crystal; case; functional; Q_Bader(Nd), mean [e]; Q_Bader(Zr), mean [e]; Q_Bader(O), mean [e]
tetragonal (P42/nmc) ZrO2 with Nd on 6.25% of the cation sites and compensating vacancies on 1.56% of the O sites; clamped to the polar phase's (111) plane at -2% biaxial strain, in its own lowest orientation, one quasi-random Zr30Nd2O63 cell; r²SCAN+rVV10; 2.22; 2.69; -1.35